Simulation summary

HfSnSe₄ in P4̄m2, at 1 GPa; PET-OMat-S (machine-learned potential); V/N: 25 Å³/atom
CuCd3Zn4O8 in Cm; DFT-HSE06; magnetic moment per atom: 0.1 Bohr magnetons per atom